amorphous InGaZnO4 with a low mass density of 5.53 g cm⁻³, Zn atom (bonded to 4 O; 3.57 Å from the defect) at an O vacancy holding one H (charge +1; as H on metal; the missing O was bonded to 1 In and 2 Zn; nearest metals Zn at 1.5 Å, Zn at 1.6 Å, In at 2.5 Å, Ga at 2.9 Å and Zn at 3.4 Å) by r2SCAN (remark: not checked against measurements; a learned potential made the glass; without the cell's charged background, about 0.2 eV higher per unit of positive charge; with the core hole its sign may differ) => initial-state Zn 1s binding energy relative to the average for zinc in the defect-free film -0.49 eV, Zn 1s binding energy shift in the initial-state approximation, relative to the same atom without the defect -0.17 eV